DFT results

At the r2SCAN+rVV10 level, orthorhombic CsCdAuSe2 (space group No. 67) shows a principal component of the electric field gradient at the selenium site of 8.77 ×10²¹ V/m² and an asymmetry parameter of the electric field gradient at Se of 0.88.

At the r2SCAN+rVV10 level, NiSe2 (space group P-3m1) shows a principal component of the electric field gradient at the nickel site of 0.80 ×10²¹ V/m², an asymmetry parameter of the electric field gradient at Ni of 0.00, a Ni NQCC (absolute value) of 3.14 MHz, a highest ν_NQR(Ni) of 1.57 MHz, a principal component of the electric field gradient at the selenium site of 6.17 ×10²¹ V/m² and an asymmetry parameter of the electric field gradient at Se of 0.00.

At the DFT-r2SCAN level, tetragonal CaAg2SbS4 (space group No. 119) shows a principal component of the electric field gradient at the calcium site of 2.12 ×10²¹ V/m², an asymmetry parameter of the electric field gradient at Ca of 0.00, a Ca NQCC (absolute value) of 2.09 MHz, a highest ν_NQR(Ca) of 0.448 MHz, a principal component of the electric field gradient at the antimony site of -4.88 ×10²¹ V/m² and an asymmetry parameter of the electric field gradient at Sb of 0.00.

According to DFT-r2SCAN, trigonal BaZrNb2O8 (space group No. 164) has a principal component of the electric field gradient at the barium site of -18.5 ×10²¹ V/m², an asymmetry parameter of the electric field gradient at Ba of 0.00, a Ba NQCC (absolute value) of 106 MHz, a highest ν_NQR(Ba) of 52.8 MHz, a principal component of the electric field gradient at the zirconium site of -7.22 ×10²¹ V/m² and an asymmetry parameter of the electric field gradient at Zr of 0.00.

At the DFT-r2SCAN level, WRu3Ga2 (space group P4/mmm) shows a principal component of the electric field gradient at the tungsten site of 15.5 ×10²¹ V/m², an asymmetry parameter of the electric field gradient at W of 0.00, a principal component of the electric field gradient at the gallium site of -0.44 ×10²¹ V/m², an asymmetry parameter of the electric field gradient at Ga of 0.00, a Ga NQCC (absolute value) of 1.82 MHz and a highest ν_NQR(Ga) of 0.912 MHz.

At the DFT-r2SCAN level, trigonal Sr2LaF7 (space group No. 156) shows a principal component of the electric field gradient at the lanthanum site of 6.04 ×10²¹ V/m², an asymmetry parameter of the electric field gradient at La of 0.00, a La NQCC (absolute value) of 30.1 MHz and a highest ν_NQR(La) of 6.44 MHz.

According to DFT-r2SCAN, Sn2OBrF (space group Cmme) has a principal component of the electric field gradient at the tin site of -18.4 ×10²¹ V/m², an asymmetry parameter of the electric field gradient at Sn of 0.64, a principal component of the electric field gradient at the oxygen site of -0.67 ×10²¹ V/m², an asymmetry parameter of the electric field gradient at O of 0.82, an O NQCC (absolute value) of 0.412 MHz and a highest ν_NQR(O) of 0.112 MHz.

According to DFT-r2SCAN, tetragonal LaY2SnN (space group No. 123) has a principal component of the electric field gradient at the lanthanum site of -22.8 ×10²¹ V/m², an asymmetry parameter of the electric field gradient at La of 0.00, a La NQCC (absolute value) of 113 MHz, a highest ν_NQR(La) of 24.3 MHz, a principal component of the electric field gradient at the yttrium site of -18.0 ×10²¹ V/m² and an asymmetry parameter of the electric field gradient at Y of 0.04.

At the DFT-r2SCAN level, cubic TaFe5 (space group No. 216) shows a principal component of the electric field gradient at the tantalum site of 0.00 ×10²¹ V/m².

According to DFT-r2SCAN, monoclinic Pd8AsP2 (space group No. 12) has a principal component of the electric field gradient at the arsenic site of 7.54 ×10²¹ V/m², an asymmetry parameter of the electric field gradient at As of 0.11, an As NQCC (absolute value) of 56.7 MHz, a highest ν_NQR(As) of 28.4 MHz, a principal component of the electric field gradient at the phosphorus site of 2.43 ×10²¹ V/m² and an asymmetry parameter of the electric field gradient at P of 0.33.

According to DFT-r2SCAN, tetragonal YTi2CoIr (space group No. 107) has a principal component of the electric field gradient at the yttrium site of 5.25 ×10²¹ V/m², an asymmetry parameter of the electric field gradient at Y of 0.00, a principal component of the electric field gradient at the titanium site of 3.66 ×10²¹ V/m², an asymmetry parameter of the electric field gradient at Ti of 0.03, a Ti NQCC (absolute value) of 21.8 MHz and a highest ν_NQR(Ti) of 4.68 MHz.

According to DFT-r2SCAN, rhombohedral LaNi2Ga (space group No. 166) has a principal component of the electric field gradient at the lanthanum site of -10.7 ×10²¹ V/m², an asymmetry parameter of the electric field gradient at La of 0.00, a La NQCC (absolute value) of 53.5 MHz, a highest ν_NQR(La) of 11.5 MHz, a principal component of the electric field gradient at the nickel site of 5.62 ×10²¹ V/m² and an asymmetry parameter of the electric field gradient at Ni of 0.00.

At the DFT-r2SCAN level, tetragonal Na3MoH8 (space group No. 121) shows a principal component of the electric field gradient at the molybdenum site of -6.07 ×10²¹ V/m², an asymmetry parameter of the electric field gradient at Mo of 0.00, a Mo NQCC (absolute value) of 3.23 MHz and a highest ν_NQR(Mo) of 0.969 MHz.

According to r2SCAN+U, Sr2NpHfO6 (space group C2/m) has a principal component of the electric field gradient at the strontium site of -5.76 ×10²¹ V/m², an asymmetry parameter of the electric field gradient at Sr of 0.57, a Sr NQCC (absolute value) of 42.5 MHz, a highest ν_NQR(Sr) of 6.89 MHz, a principal component of the electric field gradient at the hafnium site of -5.15 ×10²¹ V/m² and an asymmetry parameter of the electric field gradient at Hf of 0.05.

At the DFT-r2SCAN level, rhombohedral ZnAlAsS (space group No. 160) shows a principal component of the electric field gradient at the sulfur site of -0.26 ×10²¹ V/m², an asymmetry parameter of the electric field gradient at S of 0.00, a S NQCC (absolute value) of 0.434 MHz and a highest ν_NQR(S) of 0.217 MHz.

According to r2SCAN+rVV10, Cs2RbKI4 (space group P2/m) has a principal component of the electric field gradient at the rubidium site of 0.95 ×10²¹ V/m², an asymmetry parameter of the electric field gradient at Rb of 0.38, a Rb NQCC (absolute value) of 3.06 MHz, a highest ν_NQR(Rb) of 1.57 MHz, a principal component of the electric field gradient at the potassium site of 0.28 ×10²¹ V/m² and an asymmetry parameter of the electric field gradient at K of 0.31.

At the r2SCAN+U level, Cs2AgPuI6 (space group C2/m) shows a principal component of the electric field gradient at the cesium site of 1.54 ×10²¹ V/m², an asymmetry parameter of the electric field gradient at Cs of 0.78, a Cs NQCC (absolute value) of 0.128 MHz, a highest ν_NQR(Cs) of 0.026 MHz, a principal component of the electric field gradient at the silver site of -2.76 ×10²¹ V/m² and an asymmetry parameter of the electric field gradient at Ag of 0.67.

According to r2SCAN+rVV10, rhombohedral AcBrClF (space group No. 160) has a principal component of the electric field gradient at the actinium site of 37.6 ×10²¹ V/m², an asymmetry parameter of the electric field gradient at Ac of 0.00, a principal component of the electric field gradient at the bromine site of 0.98 ×10²¹ V/m², an asymmetry parameter of the electric field gradient at Br of 0.00, a Br NQCC (absolute value) of 7.31 MHz and a highest ν_NQR(Br) of 3.66 MHz.

At the DFT-r2SCAN level, Y3Mg3Rh2Ga (space group P-62m) shows a principal component of the electric field gradient at the yttrium site of -4.58 ×10²¹ V/m², an asymmetry parameter of the electric field gradient at Y of 0.88, a principal component of the electric field gradient at the magnesium site of -0.44 ×10²¹ V/m², an asymmetry parameter of the electric field gradient at Mg of 0.37, a Mg NQCC (absolute value) of 2.10 MHz and a highest ν_NQR(Mg) of 0.614 MHz.

According to DFT-r2SCAN, tetragonal Ac2MgGeO6 (space group No. 123) has a principal component of the electric field gradient at the germanium site of 12.2 ×10²¹ V/m², an asymmetry parameter of the electric field gradient at Ge of 0.00, a Ge NQCC (absolute value) of 57.6 MHz and a highest ν_NQR(Ge) of 9.60 MHz.

At the DFT-r2SCAN level, trigonal La3Ni2Ru2P4 (space group No. 164) shows a principal component of the electric field gradient at the nickel site of 6.41 ×10²¹ V/m², an asymmetry parameter of the electric field gradient at Ni of 0.00, a Ni NQCC (absolute value) of 25.1 MHz, a highest ν_NQR(Ni) of 12.6 MHz, a principal component of the electric field gradient at the ruthenium site of -4.40 ×10²¹ V/m² and an asymmetry parameter of the electric field gradient at Ru of 0.00.

According to r2SCAN+rVV10, Hg2SnSiAs4 (space group I-4) has a principal component of the electric field gradient at the tin site of -1.04 ×10²¹ V/m², an asymmetry parameter of the electric field gradient at Sn of 0.00, a principal component of the electric field gradient at the silicon site of 0.07 ×10²¹ V/m², an asymmetry parameter of the electric field gradient at Si of 0.00, a principal component of the electric field gradient at the arsenic site of -9.72 ×10²¹ V/m² and an asymmetry parameter of the electric field gradient at As of 0.82.

At the r2SCAN+rVV10 level, cubic Fr2LiSbAt6 (space group No. 225) shows a principal component of the electric field gradient at the francium site of 0.00 ×10²¹ V/m², a principal component of the electric field gradient at the lithium site of 0.00 ×10²¹ V/m², a principal component of the electric field gradient at the antimony site of 0.00 ×10²¹ V/m², a principal component of the electric field gradient at the astatine site of 98.5 ×10²¹ V/m² and an asymmetry parameter of the electric field gradient at At of 0.00.

According to DFT-r2SCAN, monoclinic MnFe2AlC (space group No. 12) has a principal component of the electric field gradient at the aluminum site of -0.93 ×10²¹ V/m², an asymmetry parameter of the electric field gradient at Al of 0.55, an Al NQCC (absolute value) of 3.29 MHz, a highest ν_NQR(Al) of 0.937 MHz, a principal component of the electric field gradient at the carbon site of 0.27 ×10²¹ V/m² and an asymmetry parameter of the electric field gradient at C of 0.76.